First-principles data

- Sr3SnSe4 (R-3m): r²SCAN+rVV10 mass density 4.87 g/cm³, energy relative to competing phases 38 meV/atom, atomization energy per atom 4.39 eV/atom
- trigonal BiO6PbSb (P312): G0W0 from r²SCAN theoretical G₀W₀ quasiparticle band gap 2.84 eV
- Si: the Si(001) surface with 1 Cl, 3 Ge and 2 Si added, structure e6d4f8: PBEsol energy relative to the initial configuration -0.40 eV
- hexagonal AlNb5Sn3 (P63/mcm), species: O2: r2SCAN negative of the reaction energy for O2 uptake 10.19 eV per molecule, first-step O2 uptake by mass 0.8 %
- orthorhombic Ba2O5Te (Pnma), (001) slab: r2SCAN specific surface energy 0.48 J/m²
- orthorhombic barium titanate (Cmcm), (010) slab: r²SCAN+rVV10 specific surface energy 0.54 J/m²
- tetragonal Ca2Cl13Cs5Sn2 (I4mm): r²SCAN+rVV10 atomic volume 33.4 Å^3/atom
- cubic Na2O3Pb2 (I213): r2SCAN net magnetization 0.00 μ_B/atom
- InCrO4Cl (C2/m), (20-1) surface: band alignment in G0W0 (on r²SCAN's bands) G₀W₀ ionisation potential (IP) 9.37 eV, electron affinity χ of the lowest-energy surface from G_0W_0 4.95 eV
- NbC/HfO2/SiO2 stack (t_HfO2 = 2.8 nm, t_SiO2 = 0.6 nm) with 3 cap-plane Zr and 1 oxygen-plane N atoms: LDA threshold voltage 0.189 V, log10(JG) -7.29 A/cm², effective work function 4.40 eV, work of separation per unit area 4.80 J/m²
- orthorhombic AuBaLa4Pt4 (Cmcm): r²SCAN+rVV10 net magnetization 0.00 μ_B/atom
- rhombohedral As10Bi3Ni11 (R-3m): r2SCAN formation enthalpy -0.23 eV/atom